{"formula": "Y2ScAlO6", "sg": "C2/m", "xc": "SevenNet-0+D3(BJ) (machine-learned potential)", "volume [Å³/atom]": 11.4}
{"formula": "L11 PtCu", "sg": "R-3m", "xc": "rSCAN", "volume [Å³/atom]": 13.7}
{"formula": "Ta6W5Ru", "sg": "Immm, No. 71", "xc": "r2SCAN meta-GGA", "volume [Å³/atom]": 16.7}
{"formula": "Al4BN4As", "sg": "R3m, No. 160", "xc": "r2SCAN+rVV10", "volume [Å³/atom]": 11.7}
{"formula": "ordered Cd0.125Zn0.875O", "sg": "P3m1, No. 156", "case": "(11-20)-plane biaxial strain: +2%", "xc": "HSE06 hybrid DFT", "volume [Å³/atom]": 12.8}
{"formula": "Zr2SiC", "sg": "P6_3/mmc, No. 194", "case": "(0001)-plane biaxial strain: +1%", "xc": "r2SCAN meta-GGA", "volume [Å³/atom]": 16.4}
{"formula": "K3CeSb2S8", "sg": "P2_1/c, No. 14", "xc": "MACE-MPA-0 (machine-learned potential)", "volume [Å³/atom]": 31.2}
{"formula": "TeAsI", "sg": "C2/m, No. 12", "xc": "PET-MAD-S 1.6+D3(BJ) (machine-learned potential)", "volume [Å³/atom]": 31.7}